Calculated properties

Formula & Space group & Method & Mean free path of electrons at 300 K [nm] \\
\hline
Hf2CP & P63/mmc & phonons alone in PBEsol, at 300 K & 5.3 \\
BaAuTl3 & I4mm & phonons alone in PBEsol, at 300 K & 3.9 \\
RuReTa$_{2}$ & Fm-3m & phonons alone in PBEsol, at 300 K & 4.3 \\
RhTc & R-3m & phonons alone in PBEsol, at 300 K & 4.1 \\
RhLa & Pnma & phonons alone in PBEsol, at 300 K & 7.0 \\
Pt$_{2}$Th & I4/mmm & phonons alone in PBEsol, at 300 K & 26.8 \\
Ga$_{5}$NiSc & P4/mmm & phonons alone in PBEsol, at 300 K & 9.0 \\
zirconium carbosulfide MAX phase & - & phonons alone in PBEsol, at 300 K & 23.1 \\
BiThAs & P4/nmm & phonons alone in PBEsol, at 300 K & 15.9 \\
BaIr2B2 & I4/mmm & phonons alone in r2SCAN, at 300 K & 11.2 \\
Pd$_{2}$MgY & Fm-3m & phonons alone in PBEsol, at 300 K & 7.0 \\
C15 Pt$_{2}$Y & - & phonons alone in PBEsol, at 300 K & 3.4 \\
NiCaPH & P4/nmm & phonons alone in PBEsol, at 300 K & 4.8 \\
AlNiLiSi & F-43m & phonons alone in PBEsol, at 300 K & 14.5 \\
TiSc$_{2}$Sb$_{3}$ & R-3m & phonons alone in PBEsol, at 300 K & 6.4 \\
Al$_{3}$Zn$_{2}$Ba$_{4}$KSb & P-6m2 & phonons alone in r2SCAN, at 300 K & 18.3 \\
BePd$_{3}$ & P4/mmm & phonons alone in PBEsol, at 300 K & 22.5 \\
MoSi2-type Zr2Pd & I4/mmm & phonons alone in r2SCAN, at 300 K & 7.5 \\
Pt$_{3}$IrSr$_{4}$P$_{4}$ & R3 & phonons alone in r2SCAN, at 300 K & 1.4 \\
YInAl2 & P4/mmm & phonons alone in PBEsol, at 300 K & 13.5 \\
Al$_{2}$Sr$_{3}$Si$_{2}$ & Immm & phonons alone in PBEsol, at 300 K & 8.8 \\
PtLi$_{2}$H$_{2}$ & Immm & phonons alone in PBEsol, at 300 K & 45.8 \\
FeSi-type rhenium monosilicide & - & phonons alone in PBEsol, at 300 K & 2.4 \\
Ti$_{2}$ScN$_{3}$ & I4/mmm & phonons alone in PBEsol, at 300 K & 4.3 \\